First-principles data

crystal & case & method & remark & momentum-transfer cross section (at 100 eV) [Å²] & momentum-transfer cross section (at 300 eV) [Å²] & momentum-transfer cross section (at 1000 eV) [Å²] & momentum-transfer cross section (at 3000 eV) [Å²] \\
\hline
N–N pair (neutral atoms, isolated) & lowest electronic state found, classical scattering by the repulsive part of the potential, by centre-of-mass energy & scalar-relativistic Hartree-Fock & not checked against measurements & 1.13 & 0.637 & 0.236 & 0.0777 \\
an isolated pair of neutral H and Bi atoms & lowest electronic state found, classical scattering by the repulsive part of the potential, by centre-of-mass energy & scalar-relativistic PBE0 & not checked against measurements & 1.34 & 0.648 & 0.250 & 0.0907 \\
an isolated pair of neutral Mo and Re atoms & lowest electronic state found, classical scattering by the repulsive part of the potential, by centre-of-mass energy & scalar-relativistic LDA & not checked against measurements & 4.61 & 3.19 & 1.92 & 1.08 \\
beryllium–tantalum neutral-atom pair in isolation & lowest electronic state found, classical scattering by the repulsive part of the potential, by centre-of-mass energy & scalar-relativistic CCSD(T) & not checked against measurements & 2.35 & 1.32 & 0.615 & 0.271 \\
Hg–Hg pair (neutral atoms, isolated) & lowest electronic state found, classical scattering by the repulsive part of the potential, by centre-of-mass energy & scalar-relativistic ωB97M-V & not checked against measurements & 6.30 & 4.14 & 2.42 & 1.40 \\
rubidium–lead neutral-atom pair in isolation & lowest electronic state found, classical scattering by the repulsive part of the potential, by centre-of-mass energy & scalar-relativistic r2SCAN & not checked against measurements & 5.75 & 3.58 & 2.02 & 1.10 \\
an isolated pair of neutral Zr atoms & lowest electronic state found, classical scattering by the repulsive part of the potential, by centre-of-mass energy & scalar-relativistic LDA & not checked against measurements & 4.67 & 3.04 & 1.67 & 0.866 \\
an isolated pair of neutral Li and Sb atoms & lowest electronic state found, classical scattering by the repulsive part of the potential, by centre-of-mass energy & scalar-relativistic r2SCAN & not checked against measurements & 2.23 & 1.18 & 0.490 & 0.196 \\